Simulation summary

Hf1 S2 Te2 W1 [No. 8]
functional: LDA
remark: doubtful: it includes the strain energy of another functional's geometry
formation enthalpy: -0.74 eV atom⁻¹

Mo1 Pd4 W1 [No. 59]
functional: PET-OMat-S (machine-learned potential)
Voigt–Reuss–Hill shear modulus: 89.10 GPa
aggregate Young's modulus Y (VRH): 234.2 GPa
highest zone-center phonon frequency of the computed cell: 214.2 cm^-1
Hill-averaged Poisson ratio: 0.314
longitudinal wave velocity of the polycrystalline aggregate: 5.049 km s⁻¹
aggregate shear-wave velocity V<sub>S</sub>: 2.628 km s⁻¹

O6 Ta2 Ti1 [No. 12], N on the O site (NO) (site 4 of 5), 8.33% N
functional: mBEEF
electronic density of states near the Fermi level (within about 0.4 eV): 0.270 states/eV per atom
spin polarisation near the Fermi level: 58.58 %
net spin magnetic moment per cell: 2.984 μ_B
highest spin moment of any atom: 0.979 μ_B

Al1 In1 Mn6 Sn4 Zr1 [No. 187]
functional: PET-OMat-S (machine-learned potential)
formation enthalpy: -0.13 eV atom⁻¹

Pt [Fm-3m], Mg substituting for Pt, 1 in 27
functional: LDA
electronic density of states near the Fermi level (within about 0.4 eV): 1.357 states/eV per atom

Cu5 Ge1 Pt2(100) slab [No. 55], 10.5 Å film
functional: HSEsol
theoretical electronic band gap: 0.00 eV

Cu2 Mg4 Zn1 [No. 166]
functional: PET-OMAD-S (machine-learned potential)
volume: 17.3 Å^3/atom

Ba2 Pt1(11-20) slab [No. 166], 6.8 Å film
functional: TM
theoretical electronic band gap: 0.00 eV